First-principles data

| crystal | symmetry | system | functional | remark | surface energy γ [J/m2] | measured |
|---|---|---|---|---|---|---|
| InAlPAs | #156 | (11-20) facet, 10.3 Å film | PET-OMat-S (machine-learned potential) | - | 0.45 | - |
| ZrAgZnC2 | #119 | (1 0 0) facet, 6.1 Å film | revPBE | doubtful: it includes the strain energy of another functional's geometry | 0.76 | - |
| lithium aluminum disulfide (LiAlS2) | #156 | (11-20) facet, 9.4 Å film | DFT (PBEsol) | - | 0.33 | - |
| silver indium ditelluride (AgInTe2) | #122 | (1 1 0) facet, 4.6 Å film | DFT (PBE) | - | 0.19 | - |
| CoNiAs2 | P-3m1 | (11-20) surface, 5.4 Å film | DFT (PBEsol) | doubtful: it includes the strain energy of another functional's geometry | 1.54 | - |
| sodium bismuth disulfide (NaBiS2) | #166 | (11-20) facet, 16.1 Å film | MACE-MPA-0 (machine-learned potential) | - | 0.42 | - |
| In2SbAs | #8 | (0 1 0) facet, 13.4 Å film | DFT (LDA) | doubtful: it includes the strain energy of another functional's geometry | 0.60 | - |
| W6Mo | #148 | (11-20) facet, 17.9 Å film | DFT (PBE) | - | 3.55 | - |
| copper(II) oxide (CuO) | #131 | (1 0 1) facet, 7.6 Å film | rev-vdW-DF2 | doubtful: it includes the strain energy of another functional's geometry | 0.85 | - |
| α-cristobalite silicon dioxide | - | (0 0 1) facet, 5.3 Å film | MACE-MPA-0 (machine-learned potential) | - | 1.90 | SiO2 (phase not stated): mean surface energy = 0.307 J/m² (silica) |
| ZrTiSn2 | #31 | (1 0 0) facet, 8.5 Å film | DFT (PBE) | doubtful: it includes the strain energy of another functional's geometry | 1.07 | - |
| Ge2N2O | Cmc21 | (010) surface, 5.8 Å film | DFT (PBE) | - | 1.44 | - |
| Na3Ag2Cl5 | R-3m | (11-20) surface, 6.1 Å film | DFT (PBE) | - | 0.27 | - |
| Hg2SeTe | R3m | (11-20) surface, 4.5 Å film | DFT (PBEsol) | - | 0.13 | - |
| GeSnO4 | #65 | (0 1 0) facet, 13.3 Å film | rev-vdW-DF2 | doubtful: it includes the strain energy of another functional's geometry | 1.28 | - |
| GaAlNP | #156 | (11-20) facet, 8.7 Å film | DFT (r2SCAN) | - | 0.39 | - |
| ScCdInO4 | #160 | (11-20) facet, 8.5 Å film | DFT (PBE) | doubtful: it includes the strain energy of another functional's geometry | 1.02 | - |
| Rb3Bi | #194 | (0001) facet, 17.4 Å film | DFT (r2SCAN) | doubtful: it includes the strain energy of another functional's geometry | 0.18 | - |
| hafnium oxysulfide (HfOS) | #198 | (0 0 1) facet, 11.3 Å film | SevenNet-0 (machine-learned potential) | - | 1.29 | - |
| TiW6 | #12 | (1 1 0) facet, 4.3 Å film | SevenNet-l3i5 (machine-learned potential) | - | 4.15 | - |
| W2Mo | #12 | (1 1 0) facet, 9.0 Å film | DFT (PBEsol) | doubtful: it includes the strain energy of another functional's geometry | 3.91 | - |
| TaWMo | Fmm2 | (100) surface, 7.9 Å film | PET-OMAD-S (machine-learned potential) | - | 3.66 | - |
| In3GaBi4 | #121 | (0 0 1) facet, 14.7 Å film | DFT (PBEsol) | - | 0.28 | - |
| BiSi2NbO8 | #119 | (1 0 0) facet, 3.4 Å film | DFT (PBEsol) | - | 0.73 | - |